Computed values

| formula | space group | system | theory | remark | result |
|---|---|---|---|---|---|
| InTe (indium monotelluride) | - | two-dimensional crystal | r2SCAN | - | VBM depth below vacuum 5.72 eV |
| MoWSi2C4 | P3m1 | 2 + 2 superlattice | LAK | - | calculated band gap 0.00 eV |
| Au₃Ag₃Li₂ | P3̄m1 | superlattice with a 2 + 2 repeat | PET-MAD-S 1.6 (machine-learned potential) | - | cell volume per atom 16.6 Å³ per atom |
| PbHgO₃ | R3̄c | - | PBEsol | - | calculated band gap 0.00 eV |
| InAlSc₄N₆ | Pmmn | superlattice with a 2 + 2 repeat | LDA | - | orientationally averaged effective hole mass (harmonic average) 0.478 m₀ |
| Hf₂SiGeO₈ | Cmmm | superlattice with a 1 + 1 repeat | PBE | doubtful: it includes the strain energy of another functional's geometry | formation energy from the elements -2.73 eV atom⁻¹ |
| PtS₂ (platinum disulfide) | - | two-dimensional crystal, 2L, parallel orientation, S eclipsing S | PBE+D3(BJ) | - | electron affinity (EA) 4.65 eV |
| Pt₂S₂SeTe | Pm | - | PBEsol | - | cell volume per atom 19.3 Å³ per atom |
| SbBiSeTe2 | - | sheet, two layers, parallel, Te over Se | PET-MAD-S 1.6+D3(BJ) (machine-learned potential) | - | bilayer binding energy 0.343 J/m² |
| 4H-silver | P6₃/mmc | - | PBEsol | doubtful | density of states within about 0.4 eV of the Fermi energy 0.278 states/eV per atom |
| Sb₂Se₃ (antimony triselenide) | - | two-dimensional crystal | PBE+D3(BJ) | - | calculated minimum vertical band gap 0.892 eV |
| ZrSeTe | - | two-dimensional crystal, bilayer, 180° twist, Se on top of Te | LDA | doubtful | vacuum work function 5.12 eV |
| Sn₂Ge₂TeSSe₂ | Pm | superlattice with a 2 + 2 repeat | LDA | doubtful: the gap is so narrow that the bands may be inverted | orientationally averaged effective hole mass (harmonic average) 0.294 m₀ |
| SnIn₃PdCuAu₂ | Pm | superlattice with a 2 + 2 repeat | PBE | - | calculated band gap 0.00 eV |
| HfSeTe | - | two-dimensional crystal, parallel-stacked bilayer, Te on top of Hf | r2SCAN | - | vacuum work function 4.91 eV |
| K₂TeCl₆ (potassium hexachlorotellurate) | Fm3̄m | - | PBE | - | average electron effective mass 0.45 m₀ |